Calculated properties

- gallium(III) nitride, pair made of a native nitrogen interstitial and gallium-site silicon, charge +1, spin 1/2, about Cs symmetry, nucleus: Ga with 4 N at 1.96 Å, 2.9 Å from the atom with the most spin: DD-PBE0 on HSE06 geometries net unpaired spin inside the atomic Voronoi polyhedron 0.002 electrons
- 3C-SiC [F-43m], Cu on Si's site, 3C polytype, charge +1, spin 1, about C3v symmetry, nucleus: Si with 4 C at 1.88 to 1.89 Å, 3.06 Å from the atom with the most spin, mean of 3 alike: PBEsol on HSE06 geometries net unpaired spin inside the atomic Voronoi polyhedron 0.005 electrons
- gallium(III) phosphide, gallium-site hafnium, charge 0, spin 1/2, about D2 symmetry, nucleus: Ga with 4 P at 2.35 to 2.36 Å, 7.74 Å from the atom with the most spin, mean of 4 alike: PBEsol on HSE06 geometries net unpaired spin inside the atomic Voronoi polyhedron 0.003 electrons
- polar orthorhombic hafnium dioxide [Pca21], pair made of oxygen-site fluorine and hafnium-site aluminum, charge -1, spin 1/2, on the O site with 3 Hf at a mean 2.10 Å, about C1 symmetry, nucleus: Hf with 7 O at 2.05 to 2.28 Å, 3.24 Å from the atom with the most spin: PBEsol on HSE06 geometries (remark: this charge is never the stable one; the electron may be partly the host's own) net unpaired spin inside the atomic Voronoi polyhedron 0.195 electrons
- diamond cubic Si [Fd-3m], Zn on Si's site next to interstitial Li, charge 0, spin 1/2, about C1 symmetry, nucleus: Si with 4 Si at 2.36 to 2.37 Å, 5.91 Å from the atom with the most spin: DFT-HSE06 (remark: probably depends on the cell's size) net unpaired spin inside the atomic Voronoi polyhedron 0.035 electrons, s contribution to the site's PAW-sphere spin magnetisation 0.001 electrons, p-projected spin magnetization within the atom's PAW sphere 0.014 electrons, atomic d spin population ρd (PAW sphere) 0.002 electrons
- rutile stannic oxide, tin-site osmium, charge +3, spin 1/2, about D2h symmetry, nucleus: Sn with 6 O at 2.03 to 2.23 Å, 3.8 Å from the atom with the most spin, mean of 4 alike: PBEsol on HSE06 geometries net unpaired spin inside the atomic Voronoi polyhedron 0.002 electrons
- zinc blende SiGe, silicon-site iridium, an ordered alloy, charge 0, spin 1/2, about C3v symmetry, nucleus: Si with 4 Ge at 2.40 Å, 7.78 Å from the atom with the most spin, mean of 3 alike: DD-PBE0 on HSE06 geometries net unpaired spin inside the atomic Voronoi polyhedron 0.010 electrons
- HfZrO4 [Pc], F on O's site next to Y on Hf's site, polar orthorhombic phase, Hf and Zr in alternate (001) planes, charge +1, spin 1/2, on the O site with 2 Hf and 1 Zr at a mean 2.11 Å, about C1 symmetry, nucleus: Hf with 7 O at 2.00 to 2.25 Å, 3.13 Å from the atom with the most spin: r²SCAN on HSE06 geometries (remark: a lower, rearranged state exists) net unpaired spin inside the atomic Voronoi polyhedron -0.006 electrons
- zircon-type hafnium orthosilicate, pair made of the hydrogen interstitial and silicon-site boron, charge +1, spin 1/2, about C1 symmetry, nucleus: Si with 4 O at 1.62 to 1.63 Å, 3.2 Å from the atom with the most spin: DD-PBE0 on HSE06 geometries net unpaired spin inside the atomic Voronoi polyhedron -0.001 electrons
- bixbyite indium sesquioxide [Ia-3], pair made of indium-site zinc and indium-site aluminum, charge 0, spin 1/2, on the In site with 6 O at a mean 2.18 Å and the In site with 6 O at a mean 2.19 Å, about C1 symmetry, nucleus: In with 6 O at 2.13 to 2.27 Å, 4.89 Å from the atom with the most spin: PBEsol on HSE06 geometries (remark: a lower, rearranged state exists) net unpaired spin inside the atomic Voronoi polyhedron 0.001 electrons
- MgO [Fm-3m], Ti on Mg's site next to a vacancy of Mg, charge -2, spin 1, about C2v symmetry, nucleus: Ti with 6 O at 2.09 to 2.21 Å, part of the defect and with the most spin: DD-PBE0 on HSE06 geometries net unpaired spin inside the atomic Voronoi polyhedron 1.692 electrons
- sinoite (disilicon dinitride oxide), silicon-site cobalt, charge -1, spin 2, about C1 symmetry, nucleus: Si with 1 O at 1.63 Å and 3 N at 1.68 to 1.74 Å, 2.96 Å from the atom with the most spin: r²SCAN on HSE06 geometries net unpaired spin inside the atomic Voronoi polyhedron 0.015 electrons
- beta-silicon nitride, silicon-site vanadium, charge -2, spin 3/2, about Cs symmetry, nucleus: Si with 4 N at 1.63 to 1.76 Å, 2.95 Å from the atom with the most spin, mean of 2 alike: DFT-HSE06 net unpaired spin inside the atomic Voronoi polyhedron 0.040 electrons, s contribution to the site's PAW-sphere spin magnetisation 0.002 electrons, p-projected spin magnetization within the atom's PAW sphere 0.009 electrons, atomic d spin population ρd (PAW sphere) 0.009 electrons
- hexagonal lanthanum(III) oxide [P-3m1], pair made of the hydrogen interstitial and lanthanum-site strontium, charge -1, spin 1/2, about Cs symmetry, nucleus: La with 7 O at 2.32 to 2.77 Å, 4.78 Å from the atom with the most spin, mean of 2 alike: DD-PBE0 on HSE06 geometries (remark: this charge is never the stable one) net unpaired spin inside the atomic Voronoi polyhedron 0.004 electrons
- aluminum nitride, pair made of aluminum-site yttrium and aluminum-site silicon, charge 0, spin 1/2, about C1 symmetry, nucleus: Si with 4 N at 1.76 to 1.87 Å, part of the defect and with the most spin: DD-PBE0 on HSE06 geometries net unpaired spin inside the atomic Voronoi polyhedron 0.239 electrons
- monoclinic zirconium oxide, pair made of zirconium-site titanium and zirconium-site hafnium, charge -2, spin 1, about C1 symmetry, nucleus: Hf with 7 O at 2.08 to 2.27 Å, part of the defect, 3.4 Å from the atom with the most spin: DFT-HSE06 net unpaired spin inside the atomic Voronoi polyhedron 0.008 electrons, atomic d spin population ρd (PAW sphere) 0.008 electrons
- quartz (silicon dioxide) [P3221], pair made of silicon-site tin and silicon-site phosphorus, charge 0, spin 1/2, about C1 symmetry, nucleus: Si with 4 O at 1.59 to 1.63 Å, 3.34 Å from the atom with the most spin: PBEsol on HSE06 geometries net unpaired spin inside the atomic Voronoi polyhedron 0.005 electrons
- rutile germanium oxide [P42/mnm], germanium-site scandium, charge 0, spin 1/2, about Cs symmetry, nucleus: Sc with 6 O at 1.96 to 2.16 Å, part of the defect, 2.16 Å from the atom with the most spin: PBEsol on HSE06 geometries net unpaired spin inside the atomic Voronoi polyhedron -0.006 electrons
- β-Ga2O3 [C2/m], Rh on Ga's site, charge +1, spin 1/2, on the Ga site with 6 O at a mean 2.00 Å, about Cs symmetry, nucleus: Rh with 6 O at 1.93 to 2.03 Å, part of the defect and with the most spin: PBEsol on HSE06 geometries net unpaired spin inside the atomic Voronoi polyhedron 0.561 electrons
- gallium(III) arsenide, pair made of gallium-site zinc and a gallium antisite on the arsenic site, charge 0, spin 1/2, about Cs symmetry, nucleus: Ga with 4 As at 2.45 to 2.46 Å, 6.16 Å from the atom with the most spin, mean of 2 alike: DD-PBE0 on HSE06 geometries (remark: probably depends on the cell's size) net unpaired spin inside the atomic Voronoi polyhedron 0.016 electrons
- alpha-Al2O3 [R-3c], Cl on O's site next to Ga on Al's site, charge 0, spin 1/2, about C1 symmetry, nucleus: Cl with 3 Al at 2.13 to 2.23 Å and 1 Ga at 2.43 Å, part of the defect, 2.43 Å from the atom with the most spin: DFT-HSE06 (remark: this charge is never the stable one) net unpaired spin inside the atomic Voronoi polyhedron 0.046 electrons, s contribution to the site's PAW-sphere spin magnetisation 0.004 electrons, p-projected spin magnetization within the atom's PAW sphere 0.016 electrons, atomic d spin population ρd (PAW sphere) 0.013 electrons
- ZrSiO4 [I41/amd], Al on Si's site next to Y on Zr's site, charge -1, spin 1/2, about Cs symmetry, nucleus: Y with 8 O at 2.18 to 2.41 Å, part of the defect, 2.3 Å from the atom with the most spin: DD-PBE0 on HSE06 geometries net unpaired spin inside the atomic Voronoi polyhedron -0.004 electrons
- hexagonal boron nitride, pair made of boron-site silicon and a boron antisite on the nitrogen site, at the measured lattice, charge 0, spin 1/2, about Cs symmetry, nucleus: Si with 2 N at 1.66 Å and 1 B at 1.76 Å, part of the defect, 1.76 Å from the atom with the most spin: DD-PBE0 on HSE06 geometries net unpaired spin inside the atomic Voronoi polyhedron 0.119 electrons